OFR2 gives MoTe$_{2}$ (molybdenum ditelluride) (P$\bar{6}$m2) a hole mass (harmonic mean over directions) of 1.953 m_e.

PBEsol predicts that BaIrNiCu(11$\bar{2}$0) (R3m) (t$_{film}$ = 4.2 Å) has a work function of 4.0 eV.

r2SCAN predicts that a zirconium-for-tantalum substitution in Ta$_{2}$MoMn (P4/mmm) (1 out of 16) has a lattice constant a of 3.143 Å, a lattice constant c of 6.296 Å, a mean distance from the doped site to its 14 nearest neighbours of 2.931 Å and a change in volume per atom of 0.655 %.

r2SCAN+SOC gives an indium-for-gallium substitution in SrGaSi (P$\bar{6}$m2) (1 out of 8) (remark: doubtful: it includes the strain energy of another functional's geometry) a substitution energy of 0.5 eV.

PBEsol predicts that CaMnIrGe$_{2}$(100) (I$\bar{4}$m2) (t$_{film}$ = 8.0 Å) has a net magnetic moment of 0.6 μB/atom.

HSE06 gives a neutral As interstitial in Ca2Cu2AsSb (P-6m2) (24-atom cell, from the pure elements) (remark: doubtful: it includes the strain energy of another functional's geometry) a formation energy of 1.9 eV.

SevenNet-0 (machine-learned potential) predicts that CaAg$_{2}$SiSe$_{4}$ (I222) has a bulk modulus of 32 GPa.

HSE06 gives a neutral O vacancy (site 2 of 6) in angelellite (Fe4As2O11) (P-1) (34-atom cell) (remark: not the ground state) a largest shift of a host atom of 0.232 Å.

PET-OMAD-S (machine-learned potential) gives Y$_{3}$PtZn$_{2}$ (P$\bar{3}$m1) a bulk modulus of 81 GPa.

r2SCAN+D3(BJ) gives a neutral sulfur-on-hafnium antisite defect (site 1 of 2) in Hf$_{2}$TaS$_{3}$Se$_{3}$ (P3m1) (relative to the pure elements, supercell of 36 atoms) a formation energy of 6.2 eV.

sX-LDA predicts that the (100) surface of Li2AgAsS4 (I-42m) (13.9 Å film) has an electron affinity of 4.7 eV.

MS1 gives Cd$_{2}$SnSiP$_{4}$(100) (I$\bar{4}$) (t$_{film}$ = 5.8 Å) (remark: doubtful: it includes the strain energy of another functional's geometry) a surface energy of 0.7 J/m2.

r2SCAN+D4 predicts that a tellurium-for-selenium substitution (next to 1 Se) in LaSe$_{2}$ (lanthanum diselenide) (P2$_{1}$/c) (1 out of 16) has a substitution energy of 0.6 eV.

PBEsol gives Ru$_{5}$Pt$_{7}$ (Cm) a density of states within about 0.4 eV of the Fermi level of 1.034 states/eV per atom.

r2SCAN gives a carbon-for-nitrogen substitution (site 3 of 3) in ordered W$_{0.2}$Mo$_{0.8}$N (P$\bar{6}$m2) (1 out of 20) a substitution energy of -0.3 eV.

MACE-MPA-0 (machine-learned potential) predicts that a titanium-for-chromium substitution in PdCr$_{2}$Te$_{4}$ (I4$_{1}$/amd) (1 out of 8) has a substitution energy of -1.0 eV.

HSE06 predicts that ordered Hg$_{0.4}$Zn$_{0.6}$S(100) (Imm2) (t$_{film}$ = 7.8 Å) has an electron affinity of 4.0 eV.

WC predicts that Ag$_{2}$TlAsS$_{4}$ (I222) has a hole mass (harmonic mean over directions) of 0.441 m_e.

PBEsol gives Sc$_{2}$Pt$_{2}$Ga (Immm) an elastic Debye temperature of 265.9 K.

HSE06 predicts that a neutral strontium interstitial in SrRh$_{6}$Sn$_{3}$As (P$\bar{6}$m2) (relative to the pure elements, supercell of 33 atoms) (remark: doubtful: it includes the strain energy of another functional's geometry) has a formation energy of 4.5 eV.

BEEF-vdW predicts that Ru$_{3}$Co$_{4}$Rh (Pmm2) (remark: doubtful: it includes the strain energy of another functional's geometry) has an energy of mixing from Ru3Rh5 and Ru3Co5 in the Pmm2 structure of 6.594 meV/atom.

r2SCAN-L gives substitutional Cr on the Mo site (site 1 of 2) in Mo2S8TiW (No. 156) (1 in 6) (remark: doubtful: it includes the strain energy of another functional's geometry) a substitution energy of 1.1 eV.

HSE06 predicts that Pb$_{2}$Ti$_{3}$O$_{8}$(110) (C2/m) (t$_{film}$ = 16.0 Å) has a computed band gap of 3.5 eV.

PBEsol predicts that a neutral silver-site vacancy in MgY$_{2}$Ag (Fm$\bar{3}$m) (relative to the pure elements, supercell of 32 atoms) has a formation energy of 1.9 eV.